We ran rev-vdW-DF2//r2SCAN+rVV10 on the reaction SiH2Cl2(g) → SiH2Cl* + Cl* (dissociative adsorption) at the two atoms of one dimer (bare Si and bare Si) on otherwise H-covered Si(001)-2×1, with one C atom just under the site (2.36 nm² cell) (remark: not checked against measurements) and found that its ΔE_ads before reaction (negative if bound) is -0.44 eV and its reaction energy relative to the separated reactants is -2.32 eV.
When the reaction Ru(dmbd)(CO)3 → C9H9O3Ru* + H* (by C-H scission; Ru(dmbd)(CO)3 = tricarbonyl(2,3-dimethylbutadiene)ruthenium) at a full inhibitor layer of butylphosphonic acid (bound by BuPO3H2 → PC4H10O3* + ½ H2; 5.7 per nm²) on Ru(0001) (clean surface) (A = 1.57 nm², P = 10 Pa) is calculated with transition-state theory on rev-vdW-DF2//r2SCAN+rVV10 (remark: not checked against measurements; a structure isn't fully relaxed; a surface atom is drawn up, over an unknown barrier; from a constrained structure, not a true saddle; the reference layer relaxed to a lower form; with estimated vibrations), the log k (base 10, k in s⁻¹) for the surface reaction from the adsorbed state at 250 °C is -67.2.